| crystal | case | theory | remark | surface excess stress parallel to the cell edge of length 6.08 Å (positive values indicate tension) [N/m] | surface stress σs perpendicular to the 6.08 Å cell vector (negative if compressive) [N/m] | shear surface stress along the 6.08 Å cell edge (absolute value) [N/m] |
|---|---|---|---|---|---|---|
| unsupported (100) thin film of β-phase (C2/m) Ga₂O₃ with a thickness of 6 cation layers | 1 NH₃ adsorbed per side per 35 Å², (2×1) surface unit cell, indices of the 12.2 × 3.0 × 5.8 Å bulk cell | r2SCAN+rVV10 | not checked against measurements | 2.07 | 1.71 | 0.00 |